Simulation summary

Crystal & Symmetry & Method & Result \\
\hline
V4GaAlN2 & P-6m2 & r2SCAN & logarithmic derivative of the magnetic moment with respect to volume 5.65; bulk modulus 163 GPa \\
intermetallic NiAg$_2$Zn$_3$ & No. 65 & r2SCAN & product of resistivity and electron mean free path along the least favourable axis 8.77 ×10⁻¹⁶ Ω m² \\